orthorhombic ZrO2 (space group Pbca, antipolar), in-plane lattice fixed to the polar phase's (001) plane at +3% biaxial strain, most stable orientation of this phase by r²SCAN (remark: not checked against measurements) → ΔE relative to the polar Pca2_1 film -12.2 meV per formula unit
P substituting for Al at the Σ5 (310)[001] symmetric tilt grain boundary in CsCl-type RuAl, substituting for Al 2.5 Å from the boundary plane, one solute atom per 0.84 nm² by r²SCAN (remark: not checked against measurements) → segregation energy relative to a substitutional site in bulk RuAl (negative = favorable segregation) -0.61 eV
gas-phase reaction AlMe2Cl(NCMe) → AlMe2Cl + MeCN, NCMe: acetonitrile by a collision-limit estimate on ωB97M(2)//PBE0-D3(BJ) (remark: not checked against measurements) → log₁₀ of the upper-bound high-pressure-limit rate coefficient in s⁻¹ at 200 °C 8.6, log₁₀ of the upper-bound high-pressure-limit rate coefficient in s⁻¹ at 300 °C 10.1, log₁₀ of the upper-bound high-pressure-limit rate coefficient in s⁻¹ at 400 °C 11.2
NH2NH on the methylcyclopentadienyl-modified Ir(111) slab (initial MeCp surface density 1.2 per nm²), surface cell area 1.61 nm² by rev-vdW-DF2 (remark: this method missed its lab check on clean surfaces; the clean surface's cell may differ in width) → coverage-induced change in adsorption energy from the clean surface (positive if weaker) 0.33 eV
reaction SiH* → H* + Si* on Si-terminated MnP-type RhSi(011) (axes b < a < c) by optB88-vdW//rev-vdW-DF2 (remark: the same calculation in rev-vdW-DF2 missed its lab check) → intrinsic activation energy of the surface step, from the adsorbed reactant 0.38 eV
O vacancy with one H inside, in amorphous InGaO (cation ratio In:Ga = 1:2), average for 5 sites, each surrounded by 1 In and 2 Ga, Fermi energy at the conduction band edge, chemical potentials set by ½O2 and ½H2 by HSE06 (remark: a learned potential made the glass; not checked against measurements; some of its traps are shallow in r2SCAN, and may ionise in a larger cell) → energy of formation for charge state -1 4.64 eV
Ni3Sn (space group Pmmn, No. 59), r2SCAN-optimized geometry with lattice parameters a < c < b by PBEsol + Boltzmann transport with a constant relaxation time (remark: the same calculation in r2SCAN missed its lab check on Hall coefficients for a constant mean free path; the mean Hall coefficient's sign depends on the scattering that is assumed) → ordinary Hall coefficient R0 at 295 K in a weak field parallel to a (negative for electron-like carriers) 0.171 ×10⁻¹⁰ m³/C, ordinary Hall effect (OHE) coefficient in a weak b-axis magnetic field at 295 K (negative for electrons) -0.277 ×10⁻¹⁰ m³/C, low-field ordinary Hall coefficient RH at 295 K for B ∥ c 0.447 ×10⁻¹⁰ m³/C, ordinary Hall effect (OHE) coefficient averaged over orientations at 295 K (weak field, negative for electrons) 0.114 ×10⁻¹⁰ m³/C
TiN (space group Fm-3m, No. 225), type-B close-packed step edge with a triangular microfacet on the N-terminated (111) face, unreconstructed single-layer step, vicinal (553) surface, terrace width 11.2 Å, second most stable edge termination in PBEsol at mid-range chemical potentials, lowest-coordinated atom N (CN 2), 0.33 excess N atoms per period relative to bulk and terraces by PBEsol (remark: the same calculation in r2SCAN+rVV10 missed its lab check; may include a rearrangement that the flat terrace's cell can't make; the unreconstructed terrace may be unstable against steps) → E_step per period (μ halfway between the pure-element limits) 2254 meV, E_step per unit length (μ midway between the pure-element limits) 757.0 meV/Å, E_step per period (Ti-rich, μ_Ti = μ of pure Ti) 2902 meV, E_step per period (N-rich, μ_N = μ of pure N) 1606 meV
gaseous FeCl(CO)4, name: tetracarbonylchloroiron by ωB97X-D3(BJ) → largest carbon–iron–chlorine bond angle 152 deg
amorphous SiOCN containing 11 atomic percent hydrogen (modeled as Si40O40N18C10H14), reaction Si-O + NH3 → Si-NH2 + H-O of one molecule with one Si-O bond, average of 3 typical bonds by r²SCAN on r²SCAN+rVV10 geometries (remark: barely checked against measurements; the glass is a bond-switching model; probably about 0.2 eV too low, to judge by coupled cluster on molecules; at some sites the attacked bond doesn't fully break; at some sites the search may have missed a lower form) → ΔE‡ (relative to the separated gas molecule and glass) 2.43 eV, ETS − E(lowest state of the molecule beside the bond) 2.77 eV
cubic Sc2O3, Sb_Sc, Wyckoff 8a site, 6-fold coordinated by O, mean neighbour distance 2.12 Å by HSE06 (remark: a further charge may be stable) → highest stable charge state 2 e, minimum stable charge q_min 0.00 e
indium zinc oxide (amorphous, 5 In per 1 Zn), O atom (bonded to 2 In and 2 Zn; 2.93 Å from the defect) at an O vacancy (charge 0; the missing O was bonded to 4 In; nearest metals In at 2.1 Å, In at 2.2 Å, In at 2.6 Å, In at 2.7 Å and Zn at 3.3 Å) by r²SCAN (remark: such values missed their lab check; a learned potential made the glass; the structure isn't a minimum in HSE06) → ¹⁷O quadrupole coupling constant (C_Q) 1.79 MHz, asymmetry parameter η of the electric field gradient tensor 0.57
I + Re system (two neutral atoms in free space), lowest-energy state found, classical scattering from the repulsive branch, as a function of c.m. collision energy by scalar-relativistic ωB97M-V (remark: not checked against measurements) → elastic momentum-transfer cross section Qm at 100 eV 5.87 Å², elastic momentum-transfer cross section Qm at 300 eV 3.80 Å², elastic momentum-transfer cross section Qm at 1000 eV 2.16 Å², elastic momentum-transfer cross section Qm at 3000 eV 1.22 Å²
Ge-substituted tetragonal MoSi2(112) (Si-terminated, one Si → Ge, site depth 4.4 Å) by rev-vdW-DF2 → vertical position of Ge above the clean surface's outermost atoms -4.33 angstrom, Ge off-centering distance 0.03 angstrom, closest germanium–molybdenum contact distance 2.62 angstrom, closest germanium–silicon contact distance 2.65 angstrom, partial charge on Ge from Bader analysis -0.15 e, maximum host-atom displacement 0.08 angstrom
corundum (Al2O3), Mg_Al, charge state -1 by r²SCAN → on-site IFC of Mg (softest axis) 14.5 eV/Å², intermediate principal value of the onsite force-constant tensor Φii of the magnesium atom 18.2 eV/Å², Mg self-force constant along the stiffest principal axis 18.2 eV/Å²
atomic N on the Al(111) surface, 2.0 N atoms/nm², most stable site by rev-vdW-DF2 → vertical position of N above the clean surface's outermost atoms -0.24 angstrom, closest nitrogen–aluminum contact distance 1.87 angstrom, partial charge on N from Bader analysis -2.40 e